DFT results

| Compound | Symmetry | Case | Theory | Remark | Result |
|---|---|---|---|---|---|
| Ta₂NbC₃ | Immm | (001) surface, 14.1 Å thick film | r2SCAN | - | surface energy 3.55 J/m² |
| MoRe₃S₄Te₄ | R3m | neutral sulfur-on-rhenium antisite defect, cell size N_atoms = 48 | PBE | - | density of states within about 0.4 eV of the Fermi level 0.308 states/eV per atom |
| hafnium titanate | P2₁/m | (010) surface, 7.3 Å thick film | HSEsol | doubtful: the cells may differ in a second way, such as a distortion that only some of them made, so their differences needn't come from the stated change | electron affinity 3.53 eV |
| Sc₃In₂N₅ | C2/m | lead-for-indium substitution, substituted fraction x = 1/6 | PBE | - | substitution energy 2.36 eV |
| PdIr | R3̄m | (101̄1) surface, 7.1 Å thick film | PBE | - | density of states within about 0.2 eV of the Fermi level 1.341 states/eV per atom |
| MgCdSSe | P3m1 | (112̄0) surface, 12.5 Å thick film | PBE+D3(BJ) | - | calculated band gap 2.27 eV |
| InAlAsSb | R3m | - | PET-OMat-S (machine-learned potential) | - | formation energy -0.17 eV per atom |
| Ge₂SiN₄ | Cc | indium-for-germanium substitution (site 1 of 2), substituted fraction x = 1/8 | LDA | - | net spin moment of the cell 1 μB; largest spin moment on one atom 0.182 μB |
| SnS | Pnma | (010) surface, 4.0 Å film | PBE | doubtful: it includes the strain energy of another functional's geometry | surface energy 0.28 J/m² |
| AlB₃N₄ | - | free-standing 2D crystal | rVV10 | - | electron affinity 1.76 eV |
| Sc₉Al₉S₂N₁₆ | P31m | far configuration | MACE-MPA-0 (machine-learned potential) | - | interaction energy of the pair (negative for attraction) -0.560 eV |
| α-zirconium monosilicide | - | - | r2SCAN | - | density of states within about 0.2 eV of the Fermi level 0.230 states/eV per atom |
| ZrTiSi₄ | Amm2 | nickel-for-silicon substitution (site 4 of 4), substituted fraction x = 1/20 | PBEsol | - | density of states within about 0.4 eV of the Fermi level 0.289 states/eV per atom |
| InSbTe₃ | R3m | - | PBE | doubtful | density of states within about 0.2 eV of the Fermi level 0.175 states/eV per atom |
| zinc-blende CdSe | F-43m | In substituting for Cd, 1 in 16 | RPBE | doubtful: the moment doesn't fit the electron count, so bands are partly filled on this k-mesh | net spin moment of the cell 0.593 μB; largest spin moment on one atom 0.081 μB |
| In3GaTe2Se2 | P3m1 | Pb substituting for In (next to 1 In and 3 Te), 1 in 12 | PET-OMat-S+D3(BJ) (machine-learned potential) | - | substitution energy 0.88 eV |